Simulation summary

monoclinic Al1 As4 Ga3 [Cm, monoclinic] (+4.5% uniaxial strain along [001]) was studied in GGA-PBE, where its electron effective mass equals 0.04 m_e.
cubic Au3 Pt1 [Pm-3m, cubic] (on the lattice of Ru3Pt) was studied in rev-vdW-DF2, where its compression modulus equals 483 GPa.